Computed values

Crystal	Symmetry	Functional	Remark	ω_max(Γ) [cm^-1]
BeGaAsTe	P3m1, trigonal	r²SCAN+rVV10	without LO-TO splitting	548
SrCl2F4	Fddd, orthorhombic	PBE0	without LO-TO splitting	511